Simulation summary

r2SCAN+rVV10 predicts that PbThSi2O8 (space group I-4m2) has a volume of 12.7 Å³/atom.